First-principles data

Q: What does PBEsol give for a perovskite (SrZrO3)_8 cell with 1 H inserted interstitially and Ga occupying 1 of the Zr positions (lowest arrangement found, stress-free, space group P1, pseudocubic axes a ≤ b ≤ c, single domain at 0 K and fixed strain) (remark: the same calculation in r2SCAN+rVV10 missed its lab check; the cell is polar, so this may be a frozen ferroelectric's response)?
A: The avg. static dielectric constant κ is 34.7, the a-axis static dielectric constant is 31.6, the static permittivity in the b direction is 33.1 and the static dielectric constant along c is 39.5.

Task: estimate the r2SCAN+rVV10 with PBEsol's Born charges and ε∞ result for a (100) superlattice of anatase TiO2 and ZrO2 (3 and 1 cation planes in turn, stress-free, space group P21/m, the ideal anatase cell's axes, single domain at 0 K and fixed strain) (remark: this method missed its lab check).
Answer: avg. static dielectric constant κ 53.4, static dielectric constant perpendicular to the layers 71.7, a-axis static dielectric constant 71.9, static permittivity in the b direction 61.1 and static dielectric constant along c 27.2

Task: estimate the PBEsol result for BaZrO3 perovskite (2 Y_Zr + 1 O vacancy per 8 f.u.) (lowest arrangement found, stress-free, space group Pmm2, pseudocubic axes a ≤ b ≤ c, single domain at 0 K and fixed strain) (remark: the same calculation in r2SCAN+rVV10 missed its lab check; the cell is polar, so this may be a frozen ferroelectric's response).
Answer: avg. static dielectric constant κ 44.1, a-axis static dielectric constant 50.5, static permittivity in the b direction 41.8 and static dielectric constant along c 39.9

Task: estimate the LDA result for P21/c HfO2 with 6.25% of the cations replaced by Ag, charge-balanced by O vacancies at 4.69% site concentration (stress-free, one quasi-random Hf30Ag2O61 cell).
Answer: average clamped static dielectric constant 16.8, lowest principal clamped static permittivity ε^S 14.4, middle principal static relative permittivity at fixed strain 17.6 and largest principal static εr at constant strain 18.5

Task: estimate the PBEsol result for rutile TiO2 with 1 B for Ti and 1 F for O in 16 formula units (lowest arrangement found, stress-free, space group P1, the ideal rutile cell's axes a ≤ b, single domain at 0 K and fixed strain) (remark: the same calculation in r2SCAN+rVV10 missed its lab check; the rutile cell can't hold a distortion that may lower it; the cell is polar, so this may be a frozen ferroelectric's response; undoped rutile TiO2 comes out much too soft).
Answer: avg. static dielectric constant κ 168, a-axis static dielectric constant 127, static permittivity in the b direction 134 and static dielectric constant along c 245

Task: estimate the LDA result for a BaTiO3–BaZrO3 perovskite superlattice with (111) orientation (3 and 1 cation planes in turn, stress-free, space group Cm, pseudocubic axes a ≤ b ≤ c, single domain at 0 K and fixed strain) (remark: the same calculation in r2SCAN+rVV10 missed its lab check; functionals give different space groups; the cell is polar, so this may be a frozen ferroelectric's response).
Answer: avg. static dielectric constant κ 273, static dielectric constant perpendicular to the layers 175, a-axis static dielectric constant 348, static permittivity in the b direction 348 and static dielectric constant along c 124

Q: What does PBEsol give for monoclinic (P21/c) ZrO2 with Ge on 6.25% of the cation sites and Sn on 6.25% of the cation sites (stress-free, one quasi-random Zr28Ge2Sn2O64 cell)?
A: The average clamped static dielectric constant is 20.5, the lowest principal clamped static permittivity ε^S is 16.9, the middle principal static relative permittivity at fixed strain is 20.5 and the largest principal static εr at constant strain is 24.3.

Q: What does PBEsol give for monoclinic (P21/c) Hf0.5Zr0.5O2 with Ti on 12.5% of the cation sites (clamped to the polar phase's (111) plane at -2% biaxial strain, in its own lowest orientation, one quasi-random Hf14Zr14Ti4O64 cell) (remark: not checked against measurements; the monoclinic phase is strongly distorted)?
A: The average clamped static dielectric constant is 36.6, the out-of-plane static dielectric constant at constant strain, long axis about 55° and twofold axis about 55° off the film normal, the normal lying in its acute angle is 39.9, the average ion-clamped dielectric constant ε∞ is 5.36, the lowest principal clamped static permittivity ε^S is 17.3, the middle principal static relative permittivity at fixed strain is 27.1 and the largest principal static εr at constant strain is 65.3.

Task: estimate the r2SCAN result for monoclinic (P21/c) ZrO2 where Y and Gd occupy 3.12% and 3.12% of the cation sites and compensating vacancies occupy 1.56% of the O sites (stress-free, one quasi-random Zr30YGdO63 cell).
Answer: average clamped static dielectric constant 19.8, lowest principal clamped static permittivity ε^S 16.8, middle principal static relative permittivity at fixed strain 20.4 and largest principal static εr at constant strain 22.1

Q: What does r2SCAN+rVV10 give for monoclinic (P21/c) ZrO2 with Al on 3.12% of the cation sites and Cl on 1.56% of the anion sites (stress-free, one quasi-random Zr31AlO63Cl cell)?
A: The average clamped static dielectric constant is 19.6, the lowest principal clamped static permittivity ε^S is 16.3, the middle principal static relative permittivity at fixed strain is 20.5 and the largest principal static εr at constant strain is 21.9.

Task: estimate the LDA result for a CaTiO3–CaHfO3 perovskite superlattice with (111) orientation (1 and 1 cation planes in turn, stress-free, space group P21/c, pseudocubic axes a ≤ b ≤ c, single domain at 0 K and fixed strain) (remark: the same calculation in r2SCAN+rVV10 missed its lab check; r2SCAN+rVV10 overestimates undoped CaTiO3's permittivity).
Answer: avg. static dielectric constant κ 43.5, static dielectric constant perpendicular to the layers 44.0, a-axis static dielectric constant 48.5, static permittivity in the b direction 41.0 and static dielectric constant along c 41.0

Q: What does LDA give for monoclinic (P21/c) HfO2 with La on 12.5% of the cation sites, Si on 6.25% of the cation sites and compensating vacancies on 3.12% of the O sites (stress-free, one quasi-random Hf26La4Si2O62 cell) (remark: a more distorted form of the stress-free monoclinic phase is lower)?
A: The average clamped static dielectric constant is 17.7, the lowest principal clamped static permittivity ε^S is 15.7, the middle principal static relative permittivity at fixed strain is 17.4 and the largest principal static εr at constant strain is 19.9.

Q: What does PBEsol give for the polar Pca2₁ phase of HfO2 with 6.25 cat.% Na and compensating vacancies on 4.69% of O sites (stress-free, one quasi-random Hf30Na2O61 cell)?
A: The average clamped static dielectric constant is 25.0, the low-frequency dielectric constant along [100], the long axis, at constant strain is 20.8, the static dielectric constant along b at fixed strain is 24.5 and the κ along the polar axis c (static, fixed strain) is 29.9.